At the r2SCAN+rVV10 level, Sr2ZnP (Amm2) shows a mean Bader basin volume V_Bader of Sr of 21.3 Å3, a mean Bader basin volume V_Bader of Zn of 31.1 Å3 and a mean Bader basin volume V_Bader of P of 35.8 Å3.

According to r²SCAN, La2Ir4BiSb3 (#115) has a mean Bader basin volume V_Bader of La of 22.3 Å3, a mean Bader basin volume V_Bader of Ir of 23.9 Å3, a mean Bader basin volume V_Bader of Bi of 21.5 Å3 and a mean Bader basin volume V_Bader of Sb of 20.7 Å3.

At the r²SCAN level, Pd2Ag2Bi (C2/m) shows a mean Bader basin volume V_Bader of Pd of 17.9 Å3, a mean Bader basin volume V_Bader of Ag of 17.0 Å3 and a mean Bader basin volume V_Bader of Bi of 20.6 Å3.

According to r²SCAN, Ca3IrGe3 (#63) has a mean Bader basin volume V_Bader of Ca of 14.3 Å3, a mean Bader basin volume V_Bader of Ir of 29.7 Å3 and a mean Bader basin volume V_Bader of Ge of 26.7 Å3.

At the r²SCAN level, Ba3MgRu2O9 (#164) shows a mean Bader basin volume V_Bader of Ba of 20.7 Å3, a mean Bader basin volume V_Bader of Mg of 4.7 Å3, a mean Bader basin volume V_Bader of Ru of 9.7 Å3 and a mean Bader basin volume V_Bader of O of 12.2 Å3.

At the r²SCAN level, V5W2Fe (#139) shows a mean Bader basin volume V_Bader of V of 11.2 Å3, a mean Bader basin volume V_Bader of W of 18.9 Å3 and a mean Bader basin volume V_Bader of Fe of 15.9 Å3.

At the r2SCAN+rVV10 level, CaLaCuTeS2 (#63) shows a mean Bader basin volume V_Bader of Ca of 14.8 Å3, a mean Bader basin volume V_Bader of La of 21.5 Å3, a mean Bader basin volume V_Bader of Cu of 14.6 Å3, a mean Bader basin volume V_Bader of Te of 41.2 Å3 and a mean Bader basin volume V_Bader of S of 32.3 Å3.

According to r²SCAN, Hf3RhPd2Al3 (#189) has a mean Bader basin volume V_Bader of Hf of 14.5 Å3, a mean Bader basin volume V_Bader of Rh of 30.4 Å3, a mean Bader basin volume V_Bader of Pd of 27.1 Å3 and a mean Bader basin volume V_Bader of Al of 8.8 Å3.

At the r2SCAN+U level, RbBa2Cr2F11 (#139) shows a mean Bader basin volume V_Bader of Rb of 28.4 Å3, a mean Bader basin volume V_Bader of Ba of 22.5 Å3, a mean Bader basin volume V_Bader of Cr of 7.4 Å3 and a mean Bader basin volume V_Bader of F of 14.9 Å3.

At the r2SCAN+U level, BaMnP2O7 (P21/c) shows a mean Bader basin volume V_Bader of Ba of 24.0 Å3, a mean Bader basin volume V_Bader of Mn of 11.4 Å3, a mean Bader basin volume V_Bader of P of 2.8 Å3 and a mean Bader basin volume V_Bader of O of 16.0 Å3.

According to r²SCAN, Ca2RhIrGe2 (#72) has a mean Bader basin volume V_Bader of Ca of 14.8 Å3, a mean Bader basin volume V_Bader of Rh of 19.0 Å3, a mean Bader basin volume V_Bader of Ir of 21.4 Å3 and a mean Bader basin volume V_Bader of Ge of 25.6 Å3.

At the r²SCAN level, Y5Ru2Pt (I4/mcm) shows a mean Bader basin volume V_Bader of Y of 17.9 Å3, a mean Bader basin volume V_Bader of Ru of 29.7 Å3 and a mean Bader basin volume V_Bader of Pt of 41.4 Å3.

According to r²SCAN, GeRuTe (P21/c) has a mean Bader basin volume V_Bader of Ge of 16.8 Å3, a mean Bader basin volume V_Bader of Ru of 17.3 Å3 and a mean Bader basin volume V_Bader of Te of 24.1 Å3.

At the r²SCAN level, La2MgGa3 (#69) shows a mean Bader basin volume V_Bader of La of 25.5 Å3, a mean Bader basin volume V_Bader of Mg of 9.9 Å3 and a mean Bader basin volume V_Bader of Ga of 29.5 Å3.

According to r²SCAN, Y2Ni4Ga3Sn (#115) has a mean Bader basin volume V_Bader of Y of 15.6 Å3, a mean Bader basin volume V_Bader of Ni of 16.3 Å3, a mean Bader basin volume V_Bader of Ga of 16.7 Å3 and a mean Bader basin volume V_Bader of Sn of 20.8 Å3.

According to r²SCAN, TiTaC (#156) has a mean Bader basin volume V_Bader of Ti of 10.4 Å3, a mean Bader basin volume V_Bader of Ta of 17.9 Å3 and a mean Bader basin volume V_Bader of C of 12.0 Å3.